First-principles data

| compound | case | theory | remark | area share of the (011) faces [%] | area share of the (110) faces [%] | area share of the (101) faces [%] |
|---|---|---|---|---|---|---|
| the Wulff shape of monoclinic (P21/c) ZrO2 | with water at a chemical potential of -1.0 eV from a free molecule's energy at 0 K, built from the faces (-101), (-111), (001), (010), (011), (100), (101), (110), (111) | r2SCAN+rVV10 | not checked against measurements | 14 | 22 | 0.0 |